Within r2SCAN, VCo2Zn in P4/mmm is found to have a ΔHf of -0.05 eV per atom.
Within HSE06, SrCaAg4S4 in C2/m (on the lattice of BaCaAg4S4) is found to have a lowest ω_opt(Γ) (< 0 if imaginary) of 39.05 cm^-1.
Within HSE06, La2FeAlO6 in I4/m (-1.5% biaxial strain in the (001) plane) (remark: not the ground state; doubtful: two programs disagree under PBEsol) is found to have a strain energy of 5.518 meV atom⁻¹.
Within r2SCAN, cubic Cr2Ir in Fd-3m is found to have an average volume per atom of 12.1 A^3/atom.